Simulation summary

At the PBEsol level, tetragonal Ga$_{3}$CrTi$_{4}$ (I4/mmm, No. 139) shows a density of electronic states g(E) within roughly 0.4 eV on either side of the Fermi level of 0.772 states/eV per atom.
According to PBEsol, a neutral bismuth vacancy in tetragonal BiPd$_{2}$La$_{2}$ (P4/mbm, No. 127) (30-atom cell) has a density of electronic states g(E) within roughly 0.4 eV on either side of the Fermi level of 0.597 states/eV per atom.
At the mBEEF level, a neutral silver vacancy in tetragonal Al$_{2}$AgTe$_{4}$ (P$\bar{4}$2m, No. 111) (28-atom cell) shows a density of electronic states g(E) within roughly 0.4 eV on either side of the Fermi level of 0.205 states/eV per atom.
At the rMS-RPBEl level, tetragonal Ir$_{4}$Mg$_{2}$SrSi$_{4}$ (I$\bar{4}$2m, No. 121) shows a density of electronic states g(E) within roughly 0.4 eV on either side of the Fermi level of 0.382 states/eV per atom.
According to HSE06, rhombohedral Ga$_{2}$In$_{5}$As$_{2}$Sb$_{5}$ (R3m, No. 160) has a density of electronic states g(E) within roughly 0.4 eV on either side of the Fermi level of 0.047 states/eV per atom.
At the LDA level, Ir16NiPt (C2/m) shows a density of electronic states g(E) within roughly 0.4 eV on either side of the Fermi level of 1.057 states/eV per atom.
According to HSE12s, hexagonal CuSrP (P$\bar{6}$m2, No. 187) has a density of electronic states g(E) within roughly 0.4 eV on either side of the Fermi level of 0.108 states/eV per atom.
At the HISS level, neutral tin on the silicon site (site 2 of 2) in monoclinic SnSi$_{2}$Ge$_{3}$ (P2$_{1}$, No. 4) (24-atom cell) shows a density of electronic states g(E) within roughly 0.4 eV on either side of the Fermi level of 0.020 states/eV per atom.
According to EV93, tetragonal Ni$_{2}$PdSc (P4/mmm, No. 123) has a density of electronic states g(E) within roughly 0.4 eV on either side of the Fermi level of 0.832 states/eV per atom and a max. atomic spin moment m$_{s}$ of 0.275 Bohr magnetons.
At the PBEsol level, manganese on the ruthenium site in tetragonal IrRuLaB$_{2}$ (I$\bar{4}$m2, No. 119) (11.1% Mn) shows a density of electronic states g(E) within roughly 0.4 eV on either side of the Fermi level of 0.425 states/eV per atom.
At the LDA level, neutral tin on the silicon site (site 5 of 12) in monoclinic ordered Sn$_{0.1875}$Ge$_{0.0625}$Si$_{0.75}$ (Cm, No. 8) (32-atom cell) shows a density of electronic states g(E) within roughly 0.4 eV on either side of the Fermi level of 0.143 states/eV per atom.
At the HSE06 level, a neutral titanium vacancy (site 3 of 3) in orthorhombic In$_{6}$Ti$_{5}$ (Immm, No. 71) (33-atom cell) shows a density of electronic states g(E) within roughly 0.4 eV on either side of the Fermi level of 0.525 states/eV per atom.